Q: What does WC give for Pt$_{3}$TiNi$_{2}$Al$_{9}$ (#146) (remark: doubtful: it includes the strain energy of another functional's geometry)?
A: The energy of mixing from PtNiAl3 and PtTiAl3 in the P3m1 structure is 63.28 meV/atom.